Formula  Symmetry  System  Theory  Result
Pd₅SnP  #123  Ge replacing Sn (GeSn), 1/4 substitution  r2SCAN  density of states within about 0.4 eV of the Fermi level 0.394 states/eV per atom
Mg₃Y₃PtPd₂ (101̄0) surface  #189  12.6 Å thick film  PBEsol  density of states within about 0.2 eV of the Fermi level 0.839 states/eV per atom
HfSTe  P21/m  sheet, 1 layer  LDA  density of states within about 0.2 eV of the Fermi level 0.139 states/eV per atom
CaMn₂NP (100) surface  #63  7.1 Å thick film  PBEsol  surface energy 1.96 J/m2